crystal & functional & remark & result \\
\hline
non-crystalline Ge23Sb15Te53S9 & r²SCAN with HSE06's shift & a learned potential made the glass; this method failed a lab check: Tauc gap, between like materials & computed E_Tauc 0.572 eV \\
amorphous Al78Hf22 oxide & r2SCAN & a learned potential made the glass & static dielectric constant ε0 11.1 \\
non-crystalline 51HfO2·28BaO·21TiO2 & r2SCAN & a learned potential made the glass & static dielectric constant ε0 17.0 \\
non-crystalline Hf0.61La0.39O0.921N0.589 & r²SCAN+rVV10 & a learned potential made the glass & density ρ 8.242 g/cc; elastic modulus 111 GPa; ⟨CN_cation⟩ 6.02; average bond length d_avg 2.299 Å; energy of formation from the elements -2.90 eV/atom \\
non-crystalline Si25C31N15H29 (at.%, density 2.686 g/cm³) & r2SCAN & a learned potential made the glass & static dielectric constant ε0 8.38 \\
non-crystalline 74SiO2·21.9GeO2·4.2Al2O3 & r²SCAN+rVV10 & a learned potential made the glass & density ρ 2.606 g/cc; elastic modulus 66.1 GPa; ⟨CN_cation⟩ 4.00; average bond length d_avg 1.656 Å; energy of formation from the elements -2.70 eV/atom \\
non-crystalline Ge13.5Si20Se47.2S19.3 & HSE06 & a learned potential made the glass & computed band gap Eg excluding band-tail states 2.77 eV \\
non-crystalline Hf0.59La0.32Sr0.09O1.065N0.457 & r²SCAN+rVV10 & a learned potential made the glass & density ρ 7.868 g/cc; elastic modulus 108 GPa; ⟨CN_cation⟩ 6.00; average bond length d_avg 2.295 Å; energy of formation from the elements -3.04 eV/atom \\
non-crystalline Sn5Ge28Se67 & r²SCAN with HSE06's shift & a learned potential made the glass & index of refraction (n) for 1550 nm light 2.449 \\
amorphous Si76H24 at 2.285 g/cm³ & r²SCAN with HSE06's shift & a learned potential made the glass; this method failed a lab check: refractive index & index of refraction (n) for 633 nm light 3.891 \\
non-crystalline Ge31As15S54 & r²SCAN with HSE06's shift & a learned potential made the glass; this method failed a lab check: Tauc gap, between like materials & computed E_Tauc 1.73 eV \\
non-crystalline 50.3SnO2·16.2In2O3·29.9SiO2·3.6Al2O3 & r²SCAN with HSE06's shift & a learned potential made the glass & computed E_Tauc 2.78 eV; index of refraction (n) for 633 nm light 1.915 \\